Calculated properties

r2SCAN+rVV10 predicts that a (110) slab of AlInTl$_{2}$P$_{4}$ (No. 82) has a γ$_{surf}$ of 0.80 J/m^2.

DFT-r2SCAN gives a (20$\bar{1}$) slab of PtCd$_{23}$Se$_{24}$ (No. 12) a γ$_{surf}$ of 0.37 J/m^2.

DFT-r2SCAN predicts that a (10$\bar{1}$2) slab of Na$_{3}$Ge$_{3}$SbSi$_{2}$O$_{14}$ (No. 150) has a γ$_{surf}$ of 1.16 J/m^2.

DFT-r2SCAN predicts that the (100) surface of PtSbAs (Pnma) has a γ$_{surf}$ of 0.88 J/m^2.

DFT-r2SCAN gives a (001) slab of Os$_{3}$Nd$_{2}$CaSi$_{9}$ (No. 107) a γ$_{surf}$ of 1.52 J/m^2.

DFT-r2SCAN gives a (311) slab of cubic Laves phase Be$_{2}$Cu a γ$_{surf}$ of 2.43 J/m^2.

DFT-r2SCAN predicts that a (100) slab of CuK$_{4}$Rb$_{13}$C$_{18}$O$_{18}$N$_{18}$ (No. 5) has a γ$_{surf}$ of 0.47 J/m^2.

DFT-r2SCAN gives the (0001) surface of GaHf2NTe2 (P-3m1) a γ$_{surf}$ of 0.15 J/m^2.